Computed values

Within RPBE + Boltzmann transport, CaAu$_{2}$ (Imma, no. 74) (remark: the same calculation in r2SCAN missed its lab check) is found to have a ρ$_{ph}$ along the a axis at 673 K of 27.0 μΩ·cm, a phonon-limited electrical resistivity along b at 673 K of 55.1 μΩ·cm, a phonon-limited electrical resistivity along c at 673 K of 33.5 μΩ·cm and a direction-averaged phonon-limited resistivity at 673 K of 35.3 μΩ·cm.

Within HSE06 ΔSCF on r2SCAN+rVV10 geometries, a C atom (in C6H16N2Zr; bonded to 2 H, N and C; one of 2 alike) of the adsorbed product of the step O-H* + O-Zr(NEtMe)3* → (O)2Zr(NEtMe)2* + HNEtMe (earlier: Zr(NEtMe)4 binds at O-H and loses NEtMe as HNEtMe) on hydroxylated hexagonal La2O3(0001), with 10.0 OH per nm² (coverage 0.83 per nm²) (remark: its lab check passed, but had no case like this; one of several forms of this termination; the surface is metastable, as it has a lower form; the product may have lower forms; a little less sure, as it converged slowly) is found to have a C 1s core-level binding energy (CLBE, from the surface's pre-adsorption vacuum level, aligned to one measured peak) of 289.18 eV.

Within ωB97M-V/SMD//B3LYP-D4, Si–O bond cleavage in SiF$_{3}$-OSi(OH)$_{3}$ (a cluster model of SiO$_{2}$) by OH⁻ in aqueous solution (4 additional explicit H₂O, etchant at 1 mol L⁻¹, associative reaction path) (remark: this method missed its lab check) is found to have an electronic energy of the fourth transition state relative to the separated reactants (Si-O breaks and 2 H transfers) of -110.0 kJ/mol and an electronic energy of the product complex relative to the isolated reactants of -167.9 kJ/mol.

A C atom (in C4H10GaO3; bonded to 3 H and C; one of 2 alike) of the adsorbed product of the step O-GaEt2* + O3 → O-GaEt(OOOEt)* (earlier: GaEt3 binds at O-H and loses Et as C2H6) on α-cristobalite SiO2(101) with 4.9 single silanols per nm² (coverage 0.61 per nm²) was studied in PBEsol ΔSCF on r2SCAN+rVV10 geometries (remark: its lab check passed, but had no case like this; the product may have lower forms), where its C 1s core-level binding energy (CLBE, from the surface's pre-adsorption vacuum level, aligned to one measured peak) equals 290.02 eV.

Within r²SCAN, an In atom (bonded to 6 O at 2.11 to 2.27 Å) (the higher in coupling of 2 such) in amorphous In-Zn-O with In:Zn = 1:2 (quenched, defect-free, sample ID 3) (remark: such values missed their lab check, which had only other elements; a learned potential made the glass) is found to have a C_Q (e²qQ/h) of ¹¹⁵In of 183 MHz and a η (EFG) of 0.57.

an O vacancy near the interface of nitrided SiO2 on the polar faces of 4H-SiC (2.1 Å into the amorphous SiO2 from interface 1, the Si face, (0001), of 4H-SiC against nitrided SiO2, total charge 0, reaction: Si-Si + HF → Si-F + H-Si) was studied in r2SCAN+rVV10 (remark: one path at one site in one model; an end point may not be fully relaxed; not checked against measurements), where its energy barrier from the initial state to the transition state equals 0.81 eV, its reverse activation energy equals 3.28 eV and its reaction energy equals -2.47 eV.

gaseous Ru(CO)4(PH3) (name: tetracarbonyl(phosphine)ruthenium) was studied in binary-encounter-Bethe (BEB) theory on G0W0 levels//ωB97X-D3(BJ) (remark: not checked against measurements), where its total EI cross section (50 eV) equals 21.1 Å², its total EI cross section (70 eV) equals 22.7 Å², its total EI cross section (100 eV) equals 22.6 Å², its total EI cross section (200 eV) equals 18.7 Å², its total EI cross section (500 eV) equals 11.3 Å² and its total EI cross section (1000 eV) equals 6.96 Å².

Within LC-ωPBE-D3(BJ)/SMD//B3LYP-D4, the aqueous cleavage of the Si-O bond of Si(OSiH3)3-OH (a cluster model of SiO2) by HO2⁻ (keeping its O-O bond) (3 further explicit waters, etchant at 1 mol/L, associative path) (remark: this method missed its lab check; the change with temperature is unreliable) is found to have a base-10 logarithm of the per-bond Eyring rate in s⁻¹ at 80 °C and an etchant concentration of 1 mol L⁻¹ of 2.1.

Within ωB97X-D3(BJ), the reactant complex of the gas-phase ligand exchange Ta(N(CH3)2)5 + AlH(CH3)2 → TaH(N(CH3)2)4 + Al(N(CH3)2)(CH3)2 (singlet) is found to have a Ta-N bond length (bond that breaks during the reaction) of 2.31 Å, a Mayer bond order for the tantalum–nitrogen bond that undergoes cleavage in the reaction of 0.47, an Al-H bond length (bond that breaks during the reaction) of 1.60 Å, a Mayer bond order for the aluminum–hydrogen bond that undergoes cleavage in the reaction of 0.97, a Ta–H separation for the bond created by the reaction of 3.78 Å and a Mayer bond index of the Ta-H bond that the reaction creates of 0.00.

Within r2SCAN with a full core hole, an O atom (neighbours In at 2.07 Å (which has 5 O), In at 2.19 Å (6 O), In at 2.29 Å (6 O), In at 2.40 Å (6 O)) in amorphous In-Zn oxide (In:Zn = 2:1) (defect-free, quenched sample 5, 1 eV broadening, energy scale calibrated to ZnO's measured peak) (remark: such values missed their lab check; a learned potential made the glass) is found to have an O K-edge absorption threshold (taken at a cross-section of 0.25 Mb) of 530.64 eV, an O K-edge XAS centroid (528–548 eV) of 538.14 eV, an O K-edge NEXAFS peak position (1st of 2) of 533.0 eV and an energy of the 2nd of 2 peaks in the O K-edge XANES of 538.0 eV.

An O atom (bonded to 3 Ga; 3.99 Å from the defect) at interstitial H (charge -1; as a hydroxyl; nearest metals Ga at 2.4 Å, Ga at 2.6 Å, Ga at 2.7 Å, Ga at 2.7 Å and Ga at 2.8 Å) in amorphous In-Ga oxide (In:Ga = 1:5) was studied in HSE06 on r2SCAN geometries (remark: such values missed their lab check; a learned potential made the glass; metals trap two of the electrons, and in HSE06 such forms are almost never as stable as charge +1), where its ¹⁷O quadrupolar coupling constant C_Q equals 5.85 MHz.

An F atom (bonded to C; one of 3 alike) of intact adsorbed hexafluorobutadiene on pristine molybdenum (110) substrate (surface coverage 0.89 nm⁻²) was studied in r2SCAN ΔSCF on r2SCAN+rVV10 geometries (remark: not checked against measurements; at best metastable, as a reacted form is lower), where its ΔE$_{B}$(F 1s) + Φ(adsorbate-free surface), relative to the average over 3 F bonded to C in gaseous C$_{4}$F$_{6}$ equals -3.78 eV, its initial-state part of the F 1s shift (relative to F bonded to C in gaseous C4F6, a mean over 3 such atoms, after adding the adsorbate-free surface's work function) equals -1.13 eV and its final-state (screening) part of the F 1s shift (relative to F bonded to C in gaseous C4F6, a mean over 3 such atoms, after adding the adsorbate-free surface's work function) equals -2.65 eV.